compound & space group & method & average DOS within approximately ±0.4 eV of the Fermi level [states/eV per atom] \\
\hline
vanadium digermanide & P6222, No. 180 & DFT-r2SCAN & 0.494 \\